{"formula": "orthorhombic ZrCoGe", "sg": "#62", "case": "(010) face, t_film = 3.9 Å", "xc": "HSE", "remark": "doubtful", "calculated smallest direct gap [eV]": 0.364}
{"formula": "monoclinic In2ZrF6", "sg": "#12", "case": "(010) face, t_film = 3.9 Å", "xc": "GGA-PBEsol", "calculated smallest direct gap [eV]": 3.956}
{"formula": "Ga2PAs", "case": "(010) slab, film thickness ca. 14 Å, Miller–Bravais indices {11-20} in the underlying hexagonal lattice", "xc": "GGA-PBEsol", "calculated smallest direct gap [eV]": 0.747}
{"formula": "orthorhombic Mg2Zn3SSe4", "sg": "#44", "case": "(100) face, t_film = 8.0 Å", "xc": "HSE", "calculated smallest direct gap [eV]": 3.217}